Simulation summary

(100) face of Cu<sub>2</sub>O with 5.6 bridging OH groups per square nanometer, as a model of natively oxidized copper, against amorphous SiO<sub>2</sub> with 4.1 OH groups per square nanometer, initial uptake of MoOF4 with no inhibitor, P<sub>prec</sub> = 10 Pa / transition-state theory on optB88-vdW//r2SCAN+rVV10 (no better than guessing on published processes) (remark: r2SCAN+rVV10 missed its lab check on sticking probabilities; first steps on ideal surfaces, not a film's selectivity; one patch of a glass that a learned potential made; the slab has a lower form; this approach missed its lab check on selectivity) / log10 of the uptake rate on oxidised Cu over that on SiO2 (250 °C): 0.1 / log10 of the uptake rate on oxidised Cu over that on SiO2 (400 °C): 0.8 / log10 of the uptake rate on oxidised Cu over that on SiO2 (550 °C): 1.3